1. two H on one O site, (2H)_O, in amorphous InGaZnO4 with a low density of 5.24 g/cm³, site-averaged: HISS + transition-state theory with r²SCAN prefactors (remark: a learned potential made the glass; not checked against measurements) order of magnitude (log10) of the per-second rate of the lowest-barrier H hop among the metals at 100 °C, charge state 0 1.5, order of magnitude (log10) of the per-second rate of the lowest-barrier H hop among the metals at 250 °C, charge state 0 4.8, order of magnitude (log10) of the per-second rate of the lowest-barrier H hop among the metals at 400 °C, charge state 0 6.6
2. gas-phase dissociative ionization e⁻ + TaCl2(OEt) → TaCl2 + OEt⁺ (rearranged) + 2 e⁻: r²SCAN-D4//ωB97X-D3(BJ) (remark: not checked against measurements; a ground state's spin is unsure) minimum energy thermochemically required for the reaction at 0 K 11.37 eV
3. amorphous In-Ga-Zn-O (In:Ga:Zn = 2:2:1), O atom (of a hydroxyl; neighbours Ga at 1.89 Å (which has 4 O), In at 2.17 Å (6 O); H at 0.994 Å; 0.99 Å from the defect) at interstitial H (charge +1; as a hydroxyl; nearest metals Ga at 2.4 Å, In at 2.5 Å, Ga at 2.7 Å, Ga at 2.8 Å and In at 3.2 Å), 1 eV smearing, energy calibration from the experimental ZnO peak position: LAK with a full core hole on r²SCAN geometries (remark: such values missed their lab check; a learned potential made the glass) O K-edge absorption threshold (taken at a cross-section of 0.25 Mb) 533.52 eV, centre of gravity of the oxygen K-edge X-ray absorption spectrum over 528–548 eV 539.65 eV, photon energy of the 1st of 2 absorption maxima at the oxygen K edge 536.8 eV, O K-edge XAS peak position (peak 2 of 2) 539.4 eV
4. beta-Si3N4, P incorporated on the N sublattice (P_N), at the N site with 3 Si neighbors (average distance 1.74 Å), spin moment 1 μB in the +1 charge state and 0 μB in the 0 charge state, with the +1 charge state in a metastable structure: HISS (remark: one charge is never the lowest (negative U); one vibration describes it poorly; such values missed their lab check) S_HR in charge state +1, from the geometry of charge state 0 38, effective phonon energy ħΩ in charge state +1, along the +1/0 configuration coordinate 26 meV, S_HR in charge state 0, from the geometry of charge state +1 36, effective phonon energy ħΩ in charge state 0, along the +1/0 configuration coordinate 25 meV, photoluminescence linewidth at 0 K for recombination of a conduction-band electron with the defect in charge state +1 0.47 eV
5. (100) surface of β-ZrF4, reaction Zr(OCH3)4* → Zr vacancy + Zr(OCH3)4(g) at a top Zr atom (originally bonded to 6 F), periodic surface cell, 1.54 nm² in area: rev-vdW-DF2//r²SCAN+rVV10 (remark: not checked against measurements; a state may be metastable) desorption energy of the volatile etch product 3.21 eV
6. cubic SrTiO3, Li incorporated on the Sr sublattice (Li_Sr): DD-RSH-CAM d_NN(Li–O) at q = +1 1.94 Å, Li dopant offset from the lattice site at q = +1 0.82 Å, d_NN(Li–O) at q = -1 2.05 Å, Li dopant offset from the lattice site at q = -1 1.15 Å
7. monoclinic HfO2 in P21/c, Tc on Hf's site, net spin 1 μB at charge -4 and 0 μB at charge -5: r²SCAN (remark: one charge is never the lowest (negative U); an unsure charge correction; the host also self-traps holes; such energies were too low in their lab check) vertical emission energy for radiative hole capture at charge state -5 3.39 eV
8. alpha-BeO, P interstitial (P_i): HSE (remark: this charge state isn't settled) d_NN(P–O) at q = +5 1.54 Å, d_NN(P–O) at q = +1 1.66 Å, d_NN(P–O) at q = 0 1.59 Å, d_NN(P–O) at q = -1 1.62 Å
9. interstitial H near the interface of amorphous Al2O3 on amorphous In3GaZn2O8, 5.8 Å into the amorphous Al2O3 from interface 1, bonded to 1 O at charge +1, bonded to 2 Al at charge -1, Fermi level at the VBM of amorphous In3GaZn2O8, against H2 molecules: r²SCAN (remark: one site in one model; its depth differs with its charge; not checked against measurements) defect formation energy in charge state +1 -1.67 eV, defect formation energy in charge state -1 3.55 eV
10. isolated neutral C–Ir atom pair, lowest-energy electronic solution found, vs. two non-interacting atoms: scalar-relativistic Hartree-Fock (remark: not checked against measurements) interaction potential at an internuclear distance of 0.2 Å 7283.5 eV, interaction potential at an internuclear distance of 0.25 Å 4467.4 eV, interaction potential at an internuclear distance of 0.3 Å 2922.3 eV, interaction potential at an internuclear distance of 0.35 Å 1970.6 eV, interaction potential at an internuclear distance of 0.4 Å 1363.6 eV, interaction potential at an internuclear distance of 0.45 Å 970.6 eV
11. Al-doped t-Hf0.5Zr0.5O2 (P42/nmc) with 6.25% cation substitution, 1.56% charge-compensating and 3.12% uncompensated O vacancies per O site, fully relaxed, single Hf15Zr15Al2O61 SQS: HSE (remark: not checked against measurements) calculated E_g (counting any defect levels) 2.08 eV
12. cyclo[C(CCH2)CHCH(O)CHCHCH]_ad + O_ad → cyclo[C(CCH)CHCH(O)CHCHCH]_ad + OH_ad on the (111) surface of Mo: rev-vdW-DF2 TS C···H distance (bond cleavage) 1.42 Å, H···O distance in the TS geometry (bond making) 1.30 Å, rigid-slab imaginary frequency at the first-order saddle point, given as a positive number 1434 1/cm, Bader charge on the adsorbate in the transition state (net) -3.21 e, ZPE correction to E_a,fwd -0.19 eV